{"formula": "CsLiMg3Bi2Se", "sg": "Aem2", "case": "(100) face", "xc": "r2SCAN+rVV10", "specific surface energy [J/m2]": 0.30}
{"formula": "ScCuAl4", "sg": "I4/mmm", "case": "(116) face", "xc": "r²SCAN", "specific surface energy [J/m2]": 1.30}
{"formula": "GaSiCN", "sg": "R3m", "case": "(11-20) face", "xc": "r²SCAN", "specific surface energy [J/m2]": 2.52}
{"formula": "Na2InAlSn4", "sg": "Cc", "case": "(11-1) face", "xc": "r2SCAN+rVV10", "remark": "may be polar", "specific surface energy [J/m2]": 0.69}
{"formula": "Ca2Cu9Au", "sg": "Pmmm", "case": "(201) face", "xc": "r²SCAN", "specific surface energy [J/m2]": 1.28}
{"formula": "AgSi2P3", "sg": "Cmc21", "case": "(110) surface", "xc": "r²SCAN", "specific surface energy [J/m2]": 0.57}
{"formula": "ErBO3", "sg": "R-3c", "case": "(10-17) surface", "xc": "r²SCAN", "remark": "perhaps lowered by a distortion", "specific surface energy [J/m2]": 1.10}
{"formula": "Mg2HfZr3N6", "sg": "P3m1", "case": "(10-13) face", "xc": "r²SCAN", "specific surface energy [J/m2]": 1.93}